First-principles data

1. hydroxylated monoclinic HfO2(-111), with 2.3 terminal OH and 2.3 bridging OH per nm², ordered monolayer of the silanetriol C18H40O3Si (O-H* + R-Si(OH)3 → O-Si(OH)2R* + H2O, R = octadecyl), 4.58 molecules per nm², 2 per cell: optB88-vdW on rev-vdW-DF2 geometries (remark: this kind of calculation missed its lab check; such changes were mostly too negative; the silanes aren't cross-linked) work function change upon coating (vacuum level shift, no band bending) -0.06 eV
2. an O vacancy near the interface of SiO2 on the polar faces of 4H-SiC, 2.6 Å into the amorphous SiO2 from interface 2, the C face, (000-1), of 4H-SiC against SiO2, total charge 0, reaction: Si-Si + H2O → Si-OH + H-Si: HISS (remark: one path at one site in one model; an end point may not be fully relaxed; the reactants have a lower arrangement; not checked against measurements) initial-state energy on the reaction path, measured from the bare neutral site and isolated H2O 0.08 eV
3. TiAl3 [I4/mmm], P trapped at a vacancy of Al, the lowest of the inequivalent Al sites, P next to 4 Ti and 8 Al, including the vacancy's formation, P taken from P2 gas, removed Al referred to the pure element: r2SCAN+rVV10 on rescaled r2SCAN geometries (remark: not checked against measurements) heat of solution without zero-point correction -1.65 eV, E_sol incl. r2SCAN ZPE -1.63 eV
4. wurtzite aluminium nitride, defect pair of B incorporated on the Al sublattice and the N vacancy (B(Al)–V(N)), overall spin moment 1 μB when the defect charge is -2, 0 μB when it is -3, metastable arrangement when it is -2: HISS (remark: it has rearranged away from the named sites; one charge is never the lowest (negative U); the same atoms are lower as another defect; such values missed their lab check) emission FWHM at 0 K for hole capture in charge state -3 0.54 eV
5. pristine (0001) facet of β-phase Si3N4, surface Si atom (bonded to 3 N, and to I of the adsorbate; 0.4 Å below the adsorbate-free surface's top heavy atom; one of 2 alike) beside intact adsorbed SiH2I2, coverage 0.67 × 10¹⁴ cm⁻²: HSE06 ΔSCF on r2SCAN+rVV10 geometries (remark: its lab check passed, but had no case like this; the surface is metastable, as it has a lower form; at best metastable, as a reacted form is lower) binding energy Eb of the silicon 2p3/2 level with respect to the vacuum level of the surface without adsorbates (calibrated to one measured line) 107.00 eV, XPS chemical shift of Si 2p3/2 from the substrate component 0.19 eV
6. reconstructed SiO2 (α-cristobalite) (101) with NH2, after adsorbing 4.9 HF per nm², cell area 1.63 nm²: r2SCAN+rVV10 (remark: the surface is metastable, as it has a lower form) mean net atomic charge (Bader) of added F with 1 Si neighbors -0.88 e, mean F-Si bond length for added F bonded to 1 Si 1.637 Å
7. ordered Hf0.5Zr0.5O2 [No. 7], defect pair of Al incorporated on the Hf sublattice and Ta incorporated on the Hf sublattice (Al(Hf)–Ta(Hf)), polar orthorhombic phase, Hf and Zr in alternate (001) planes, charge -1, spin 1/2, about C1 symmetry, nucleus: Zr with 7 O at 2.08 to 2.29 Å, 3.39 Å from the atom with the most spin: HSE06 hybrid DFT (remark: not checked against measurements) e²qQ/h (⁹¹Zr) 31.9 MHz, η_EFG 0.48
8. 4H-carborundum, defect pair of S incorporated on the C sublattice and a N interstitial (S(C)–N(i)), 4H polytype, charge 0, spin 1/2, on the hexagonal site of C, about C1 symmetry, nucleus: C with 4 Si at 1.84 to 1.90 Å, 1.88 Å from the atom with the most spin: HSE06 hybrid DFT (remark: this charge is never the stable one) isotropic ¹³C hyperfine coupling constant 62.0 MHz, axial component b of the carbon-13 hyperfine tensor (A∥ = a + 2b) 2.93 MHz, integrated spin magnetization in the atom's Voronoi volume 0.042 electrons, PAW-sphere s spin population of the atom 0.009 electrons, local p-channel spin population (PAW-sphere projection) 0.014 electrons
9. bare (110)-oriented Mo, band of the umbrella of CH3 bonded to Al and Mo (one mode per cell) at the reacting site after the step AlHMe2 → AlMe2* + H*, simulation cell of 1.1 nm²: rev-vdW-DF2 (remark: such values missed their lab check in r2SCAN+rVV10; the product may have lower forms) harmonic vibrational frequency 1181 cm⁻¹
10. an O vacancy with 2 N in place of 2 O beside it near the interface of orthorhombic Hf0.5Zr0.5O2(100) on amorphous SiO2, 0.3 Å into the orthorhombic Hf0.5Zr0.5O2 from interface 1: r2SCAN meta-GGA (remark: one site in one model; shallow levels aren't counted; the defect moves or rebonds away from this site; includes a wider rearrangement of the stack; a more oxidized form may be more stable) equilibrium defect charge state for EF at the orthorhombic Hf0.5Zr0.5O2 VBM 6 e, q_stable at EF = E_CBM of orthorhombic Hf0.5Zr0.5O2 -2 e
11. gas-phase dissociation Nb(iPr)F4 → Nb(iPr)F3 + F: PBE0-D3(BJ)//ωB97X-D3(BJ) (remark: not checked against measurements) bond strength (BDE, 0 K) 5.26 eV
12. cyclo[C(CH2CH3)(SiI)CHCHCHCH]* → cyclo[C(CH2CH3)(Si)CHCHCHCH]* + I* on Co/Si-terminated CoSi2(110): rev-vdW-DF2 (remark: not checked against measurements) reaction energy relative to isolated adsorbed species, without coadsorbate interactions -0.26 eV
13. Ga2O3 (amorphous), Ga atom (bonded to 4 O; 3.32 Å from the defect) at an O vacancy holding one H (charge +1; as H on metal; the missing O was bonded to 3 Ga; nearest metals Ga at 1.8 Å, Ga at 2.1 Å, Ga at 2.4 Å, Ga at 3.2 Å and Ga at 3.5 Å): HSE06 on r2SCAN geometries (remark: such values missed their lab check; a learned potential made the glass) ⁷¹Ga C_Q -7.9 MHz
14. diamond cubic elemental silicon [No. 227], defect pair of a substitutional Au impurity and a substitutional Bi impurity (Au(Si)–Bi(Si)), charge +1, spin 3/2, about C3v symmetry, nucleus: Bi with 3 Si at 2.62 Å and 1 Au at 2.75 Å, part of the defect, 2.75 Å from the atom with the most spin: HSE06 hybrid DFT (remark: the ground state is unsure; the isotropic part lacks core polarization) ²⁰⁹Bi hyperfine tensor eigenvalue smallest in magnitude 561 MHz, ²⁰⁹Bi hyperfine tensor eigenvalue middle in magnitude 561 MHz, ²⁰⁹Bi Azz (principal hyperfine value of largest magnitude) 821 MHz
15. hydroxyl-covered (0001) face of alpha-Al2O3 bearing 15.3 bridged OH groups per square nanometre, N atom (in a molecule with no bond to the surface; bonded to H, C and Si; accepting an H bond from O) of intact adsorbed SiH2(NHtBu)2, coverage 0.73 × 10¹⁴ cm⁻²: r2SCAN on r2SCAN+rVV10 geometries ground-state Bader charge of N -1.56 e, final-state Bader charge of N, including the core-hole charge -1.36 e, Bader electron gain ΔN of the adsorbate in response to core ionization (overestimates the transferred charge) 0.08
16. Si-site vacancy close to the SiO2/Si0.5Ge0.5(001) interface with relaxed Si0.5Ge0.5, 0.8 Å into the Si0.5Ge0.5 from interface 2, at a site bonded to 1 Ge + 2 O + 1 Si: HISS (remark: one site in one model; the defect moves or rebonds away from this site; the same calculation in HSE06 missed its lab check) effective correlation energy U_eff at charge state -1 0.55 eV
17. orthorhombic zirconium disilicide (ZrSi2) [No. 63], vacancy-assisted Ir migration, replacing Zr, paired with a vacancy on the Zr sublattice, axis lengths c < a < b: r2SCAN meta-GGA (remark: not checked against measurements; an upper bound; activation energies built on it missed their lab check) migration barrier Em (∥ [100]) 3.81 eV, upper limit of the migration energy within the (010) plane 4.08 eV, energy of the highest solute–vacancy exchange transition state above the lowest-energy solute–vacancy pair 2.21 eV
18. Re adatom on a free-standing 1H-WSe2 monolayer containing a single top-layer Se vacancy: rev-vdW-DF2 on r2SCAN+rVV10 geometries (remark: not checked against measurements; from below, a trap on the path costs more to leave; assumes that the spin changes freely; leaving the opening costs more) penetration barrier from above, relative to the landing site 2.25 eV, permeation barrier through the sheet from the lower side, relative to the adsorption site where the atom lands 0.78 eV
19. cubic zirconium(IV) carbide (ZrC) [No. 225], vacancy-assisted Fe migration, replacing zirconium, with a zirconium-site vacancy as its partner: optB86b-vdW on r2SCAN geometries (remark: the same calculation in r2SCAN missed its lab check; a lower path may be missing) Ea for diffusion at constant cv 2.38 eV
20. Zn solute occupying a host-atom site in the Σ5 (210)/[001] symmetric tilt GB of fcc Cu, Zn at one atom per 0.14 nm² of GB, loading along the GB normal at 0 K, no Poisson relaxation, 30-site bicrystal cell, narrowest dimension 3.6 Å, GB separation 12 Å, strain from clean bicrystal length L0, σ > 0 in tension: RPBE σnn(ε = 18%) 13.4 GPa, σnn(ε = 18.75%) 13.5 GPa
21. Zr in place of one Si atom in the top plane of the Si-terminated Mo3Si(110) surface: rev-vdW-DF2 vertical position of Zr above the clean surface's outermost atoms 0.44 Å, Zr displacement from the ideal lattice site 0.45 Å, nearest-neighbor Zr–Mo distance 2.78 Å, Bader net atomic charge Q(Zr) 0.83 e, maximum host-atom displacement 0.09 Å
22. acidic H3O⁺-promoted hydrolysis of GeH(OH)2-GeH3 in water breaking the Ge-Ge bond (cluster model of Ge), 3 extra explicit H2O, [etchant] = 1 M, direct route, no adduct: ωB97M-V/C-PCM//B3LYP-D4 (remark: this method missed its lab check; the change with temperature is unreliable; probably too high, as the hydronium must stay beside the bond; ωB97M-V's barriers for Ge and SiGe are far above those from measured etch rates) log10 of the Eyring rate constant per bond (s⁻¹) at 80 °C and 1 M etchant -20.7, log10 of the Eyring rate constant per bond (s⁻¹) at 160 °C and 1 M etchant -16.6
23. one additional Cl atom incorporated in an amorphous W2C matrix, in one cell, at the highest saddle of the easiest endless path, with nearby atoms W 2.38, W 2.39, W 2.41, W 2.43, C 2.55, C 2.55, C 2.60, W 2.82 Å away: r2SCAN meta-GGA (remark: a learned potential made the glass; no mode is imaginary here, as the unstable one also moves the host) Cl vibrational frequency (frozen host, lowest of three modes) 283 cm⁻¹, second-highest of the three vibrational frequencies of Cl in the frozen host 318 cm⁻¹, vibrational frequency ν_max of Cl (highest of 3 modes, fixed host) 390 cm⁻¹
24. hexagonal gallium mononitride, defect pair of Al incorporated on the Ga sublattice and the N vacancy (Al(Ga)–V(N)), total spin moment of 1 μB in the +2 charge state and 0 μB in the +1 charge state: r2SCAN meta-GGA (remark: one charge is never the lowest (negative U); the pair isn't bound at some charges; one charge would lose its carrier to a band; from an extrapolated curve; such barriers missed their lab check, and real ones can be far lower) Marcus activation energy for electron capture by the defect in charge state +2 0.85 eV, Marcus barrier for valence-band hole capture by the +1 charge state 0.24 eV